Computed values

formula	system	theory	remark	energy of the proposed path's top above the adsorbed reactant [eV]
decomposition of surface-bound CHC to surface-bound C2 and H on Mo(110) with 14.3 coadsorbed O atoms per nm²	slab area 1.12 × 10⁻¹⁴ cm² per cell	r2SCAN+rVV10//rev-vdW-DF2	the same calculation in rev-vdW-DF2 missed its lab check on clean surfaces' barriers; the surface itself rearranges; the layer rearranges into a higher form than its reference, and a lower one may exist; the search may have missed a lower arrangement of the layer; no saddle, and the path may rise further	2.23